Simulation summary

[DFT (PBEsol)] InCu (No. 194): atomic volume = 18.3 Å3/atom
[PET-MAD-S 1.6 (machine-learned potential)] Pb₂Ag₂SeTeF₂ (No. 99): elastic constant C44 = 10.09 GPa, ν_H = 0.379, aggregate compressional wave velocity V_P = 2.972 km s⁻¹, v_t (polycrystal) = 1.312 km s⁻¹, elastic Debye temperature θ_D = 158.4 K
[hybrid DFT (HSE06)] CdSnSSe (No. 166): atomic volume = 23.8 Å3/atom
[DFT (PBEsol)] LaZrPd₂Ge₂ (No. 164): lowest ω_opt(Γ) (< 0 if imaginary) = 46.86 1/cm